Ge3SiTa8 [No. 89] by r²SCAN → near-Fermi-level density of states (DOS, window half-width ≈ 0.4 eV) 0.561 states/eV per atom
In2Lu5Ru4Y [No. 139] by PBEsol → near-Fermi-level density of states (DOS, window half-width ≈ 0.4 eV) 0.499 states/eV per atom, Hill shear modulus 50.72 GPa, Hill Young's modulus EH 130.4 GPa, largest normal-mode wavenumber at the simulation cell's Brillouin-zone center 198.8 cm⁻¹, alloy formation enthalpy from the P4/mmm parent compounds Y3Ru2In and Lu3Ru2In 7.623 meV/atom, Poisson's ratio (Hill) 0.286
CGeSi4 [No. 8] by r2SCAN-L → near-Fermi-level density of states (DOS, window half-width ≈ 0.4 eV) 0.095 states/eV per atom
AlCuNiZn [No. 35] by r²SCAN → near-Fermi-level density of states (DOS, window half-width ≈ 0.4 eV) 0.349 states/eV per atom
Hf5InPt4 [No. 12] by HSE06 → near-Fermi-level density of states (DOS, window half-width ≈ 0.4 eV) 0.500 states/eV per atom, alloy formation enthalpy from the P-3m1 parent compounds Hf3Pt2 and In3Pt2 -93.29 meV/atom
MoWPt10 [C2/m] by HSE06 → near-Fermi-level density of states (DOS, window half-width ≈ 0.4 eV) 0.689 states/eV per atom, alloy formation enthalpy from the Cmmm parent compounds WPt5 and MoPt5 -0.235 meV/atom
HfTi3S3Se5 [P3m1] by HLE17 → near-Fermi-level density of states (DOS, window half-width ≈ 0.4 eV) 0.331 states/eV per atom
La3OSn [No. 221] by r²SCAN → near-Fermi-level density of states (DOS, window half-width ≈ 0.4 eV) 0.902 states/eV per atom